Simulation summary

Calculations on an O atom (bonded to 2 In and 1 Zn; 3.40 Å from the defect) at interstitial H (charge -1; as H on metal; nearest metals Zn at 1.7 Å, In at 1.8 Å, Zn at 2.9 Å, In at 3.2 Å and Ga at 3.3 Å) in a-InGaZnO4 at a low density of 4.75 g/cm³ with r²SCAN (remark: such values missed their lab check; a learned potential made the glass; usually not the lowest form at this charge) yield a quadrupole coupling C_Q of ¹⁷O of 5.26 MHz and a field-gradient asymmetry η of 0.37.